DD-PBE0 on HSE06 geometries predicts that the Fᵢ-C_O complex in monoclinic hafnium oxide (P2₁/c) (charge 0, spin 1/2, on the O site with 3 Hf at a mean 2.08 Å, about C1 symmetry, nucleus: Hf with 7 O at 2.09 to 2.27 Å and 1 C at 2.21 Å, 2.21 Å from the atom with the most spin) (remark: a lower, rearranged state exists; the isotropic part lacks core polarization) has an isotropic ¹⁷⁷Hf hyperfine coupling a of -15.9 MHz and an axial ¹⁷⁷Hf hyperfine coupling b (A∥ = a + 2b) of 0.47 MHz.